Task: estimate the PBE0-D3(BJ) result for the gas-phase reaction AuMe3(PMe3) → AuMe2(PMe3) + Me.
Answer: Au-L bond length in the reactant (L = leaving ligand, bound through C) 2.111 Å, Σ(Wiberg-Mayer bond orders) to the leaving ligand 0.48, relaxed bond force constant k_relaxed for the bond that dissociates 207 N/m, total Bader charge of the departing ligand in the reactant complex -0.28 e and unrelaxed electronic dissociation energy 305 kJ mol⁻¹